Calculated properties

Task: estimate the DFT-PBE result for Ga at the Si position (GaSi) (site 1 of 2) in HfZrSi2O8 (I-4) (1 of 4 replaced).
Answer: substitution energy E_sub 4.61 eV

Q: What does BLYP+D3 give for Sn at the As position (SnAs) (site 2 of 2) in Ga2PAs (R3m) (1 of 8 replaced) (remark: doubtful: it includes the strain energy of another functional's geometry)?
A: The substitution energy E_sub is 1.67 eV.

Q: What does SevenNet-0 (machine-learned potential) give for Te substituting for Sb in In3AsSb2 (Cm) (under +2.25% of biaxial strain in the (001) plane, 1 in 10)?
A: The substitution energy E_sub is -0.43 eV.

Q: What does DFT-PBEsol give for Ba at the La position (BaLa) in B1 lanthanum phosphide (1 of 16 replaced)?
A: The substitution energy E_sub is 2.08 eV.

Q: What does PET-OMat-S (machine-learned potential) give for Cu at the Zn position (CuZn) (site 2 of 3) in Cd2Zn3S5 (Cm) (1 of 9 replaced)?
A: The substitution energy E_sub is 1.58 eV.

Task: estimate the DFT (LDA) result for O at the N position (ON) (site 2 of 2) in β-silicon nitride (1 of 16 replaced) (remark: doubtful: it includes the strain energy of another functional's geometry).
Answer: substitution energy E_sub 1.30 eV

Task: estimate the r²SCAN+D3(BJ) result for Cd at the Ag position (CdAg) in hexagonal argentous oxide (1 of 18 replaced) (remark: doubtful: it includes the strain energy of another functional's geometry).
Answer: substitution energy E_sub -1.61 eV

Q: What does MACE-MPA-0 (machine-learned potential) give for B at the C position (BC) (site 2 of 2) in 4H-silicon carbide (P6_3mc) (1 of 16 replaced)?
A: The substitution energy E_sub is 1.67 eV.

Task: estimate the DFT-PBEsol result for Sb at the Ge position (SbGe) in SiGeO4 (Cmmm) (1 of 4 replaced) (remark: doubtful: it includes the strain energy of another functional's geometry).
Answer: substitution energy E_sub 3.72 eV

Q: What does vdW-DF2 give for H substituting for F in CrF3 (R-3c) (1 in 24) (remark: doubtful: it includes the strain energy of another functional's geometry)?
A: The substitution energy E_sub is 4.19 eV.

Task: estimate the DFT-r2SCAN result for Ag at the Pb position (AgPb) in altaite (lead(II) telluride) (1 of 16 replaced) (remark: doubtful: it includes the strain energy of another functional's geometry).
Answer: substitution energy E_sub 1.55 eV

Task: estimate the PET-MAD-S 1.6 (machine-learned potential) result for Nb at the Mo position (NbMo) (site 1 of 2) in CaPbMo2O8 (I-4) (1 of 4 replaced).
Answer: substitution energy E_sub -0.39 eV

Task: estimate the PET-OMAD-S (machine-learned potential) result for vanadium at the W position in ZrW2 (Fd-3m) (1 of 16 replaced).
Answer: substitution energy E_sub 0.13 eV

Task: estimate the WC result for Si at the As position (SiAs) (site 2 of 5) in Ga4Al2As5Sb (P3m1) (1 of 15 replaced) (remark: doubtful: it includes the strain energy of another functional's geometry).
Answer: substitution energy E_sub 1.46 eV

Q: What does DFT-PBEsol give for Cd at the Al position (CdAl) (site 1 of 2) in hexagonal tungsten bronze-type aluminum trifluoride (1 of 6 replaced) (remark: doubtful)?
A: The substitution energy E_sub is 8.99 eV.

Q: What does DFT-PBEsol give for Ag at the Cd position (AgCd) in CdZn3SO3 (Pm) (+1.5% biaxial strain in the (001) plane (indexed on the ordered cell), 1 in 4)?
A: The substitution energy E_sub is 2.29 eV.